MgZn4O5 (space group I4/m, #87) by G₀W₀@r2SCAN (with r2SCAN's spin-orbit coupling added) → calculated lowest direct energy gap at the G0W0 level including spin–orbit interaction 4.80 eV, calculated ΔEg (direct minus fundamental, SOC-corrected G0W0) 1.24 eV
Y4PtCu3 (space group Pmm2, #25), neutral vacant yttrium site (Va_Y), yttrium-rich environment by r²SCAN → E_form 2.75 eV
Dy4NiRh3 (space group Pmmm) by r²SCAN → average volume per atom 19.4 Å^3/atom
BaGa2O4 (space group P63), (10-11) surface by r²SCAN → surface formation energy 1.14 J m⁻²
(103)-oriented LaCo2Ga5 surface (space group Immm, #71) by r²SCAN → vacuum work function 4.17 eV
Sc3AuN (space group Pm-3m, #221) by r²SCAN → D_calc 6.80 g cm⁻³, E_hull (compound itself excluded from the hull) 45 meV per atom, cohesive energy of the solid 5.33 eV per atom, density of states at the Fermi energy 1.21 per eV per atom
Ag3TaSe4 (space group P-43m, #215) by r²SCAN → modulus of rigidity 10 GPa, elastic modulus 25 GPa
TaNbO5 (space group Pnma) by DD-r2SCANH with spin-orbit coupling → energy by which the lowest direct gap exceeds the band gap with the DD-r2SCANH functional 0.00 eV
Lu3BC3 (space group Cmcm) by r²SCAN → D_calc 9.81 g cm⁻³, E_hull (compound itself excluded from the hull) -43 meV per atom, cohesive energy of the solid 6.64 eV per atom, density of states at the Fermi energy 0.11 per eV per atom
ZrTi2O6 (space group P1), neutral O vacancy by r²SCAN → vacancy-induced Δμ_tot 1.99 μB
BaDyFe4O7 (space group P1, #1), boron interstitial (B_i) by r2SCAN+U (remark: with the framework broken) → B–host binding energy for a single guest atom 0.55 eV
ZnInPTe (space group R3m) by HSE06 with spin-orbit coupling where it matters, at 300 K → valence-band DOS effective mass md* from HSE06 0.38 m₀